Computed values

gaseous Si(vinyl)Cl2, name: dichloro(vinyl)silicon by ωB97X-D3(BJ) => Si partial atomic charge (Hirshfeld) 0.29 e, Hirshfeld charge on the vinyl group -0.07 e, charge on each chlorine atom by Hirshfeld partitioning -0.12 e, Hirshfeld spin density on Si 0.67, Hirshfeld spin density on the vinyl ligand 0.13, per-atom Cl Hirshfeld spin population 0.10
gaseous SiMe2(SH)⁺, singlet, cation of: dimethyl(sulfanyl)silicon by ωB97X-D3(BJ) => Si partial atomic charge (Hirshfeld) 0.60 e, Hirshfeld charge per methyl ligand 0.10 e, SH group Hirshfeld charge 0.19 e
gaseous Si(NMe2), name: (dimethylamido)silicon by ωB97X-D3(BJ) => Si partial atomic charge (Hirshfeld) 0.06 e, Hirshfeld group charge q(NMe₂) -0.06 e, Hirshfeld spin density on Si 0.87, Hirshfeld spin population on the dimethylamido ligand 0.13
gaseous SiF3, name: silicon trifluoride by ωB97X-D3(BJ) => Si partial atomic charge (Hirshfeld) 0.55 e, charge on each fluorine atom by Hirshfeld partitioning -0.18 e, Hirshfeld spin density on Si 0.78, per-atom F Hirshfeld spin population 0.07
gaseous SiEt(NMe2)⁺, doublet, cation of: (dimethylamido)(ethyl)silicon by ωB97X-D3(BJ) => Si partial atomic charge (Hirshfeld) 0.60 e, Hirshfeld charge on the ethyl group 0.17 e, Hirshfeld group charge q(NMe₂) 0.23 e, Hirshfeld spin density on Si 0.74, Hirshfeld spin density on the ethyl group 0.19, Hirshfeld spin population on the dimethylamido ligand 0.07
gaseous SiF3(NiPr2)⁺, doublet, cation of: (diisopropylamino)trifluorosilane by ωB97X-D3(BJ) => Si partial atomic charge (Hirshfeld) 0.69 e, charge on each fluorine atom by Hirshfeld partitioning -0.14 e, Hirshfeld charge on the diisopropylamido ligand 0.72 e, Hirshfeld spin density on Si 0.04, per-atom F Hirshfeld spin population 0.01, Hirshfeld spin population on the diisopropylamido ligand 0.94
gaseous SiF2(NMe2)⁺, singlet, cation of: (dimethylamido)difluorosilicon by ωB97X-D3(BJ) => Si partial atomic charge (Hirshfeld) 0.90 e, charge on each fluorine atom by Hirshfeld partitioning -0.09 e, Hirshfeld group charge q(NMe₂) 0.28 e
gaseous SiHFI2, name: fluorodiiodosilane by ωB97X-D3(BJ) => Si partial atomic charge (Hirshfeld) 0.32 e, H partial atomic charge (Hirshfeld) -0.05 e, F partial atomic charge (Hirshfeld) -0.19 e, charge on each iodine atom by Hirshfeld partitioning -0.04 e
gaseous SiMe2I2⁺, doublet, rearranged, cation of: diiododimethylsilane by ωB97X-D3(BJ) => Si partial atomic charge (Hirshfeld) 0.38 e, charge on each iodine atom by Hirshfeld partitioning 0.26 e, Hirshfeld spin density on Si 0.01, per-atom I Hirshfeld spin population 0.50
gaseous SiH3(iBu)⁺, doublet, cation of: isobutylsilane by ωB97X-D3(BJ) => Si partial atomic charge (Hirshfeld) 0.50 e, charge from Hirshfeld population analysis on each terminal H bound to the central Si -0.02 e, Hirshfeld charge on the isobutyl ligand 0.57 e, Hirshfeld spin density on Si 0.23, integrated spin density per monoatomic H ligand of the central Si (Hirshfeld partitioning) 0.02, Hirshfeld spin population on the isobutyl ligand 0.72
gaseous SiCl2(OMe2)⁺, doublet, cation of: dichloro(dimethyl ether)silicon by ωB97X-D3(BJ) => Si partial atomic charge (Hirshfeld) 0.45 e, charge on each chlorine atom by Hirshfeld partitioning 0.02 e, Hirshfeld charge on the dimethyl ether ligand 0.53 e, Hirshfeld spin density on Si 0.68, per-atom Cl Hirshfeld spin population 0.12, Hirshfeld spin population on the dimethyl ether ligand 0.09
gaseous SiCl2(OtBu)⁻, singlet, anion of: (tert-butoxo)dichlorosilicon by ωB97X-D3(BJ) => Si partial atomic charge (Hirshfeld) 0.02 e, charge on each chlorine atom by Hirshfeld partitioning -0.32 e, total Hirshfeld charge of the OC(CH₃)₃ fragment -0.35 e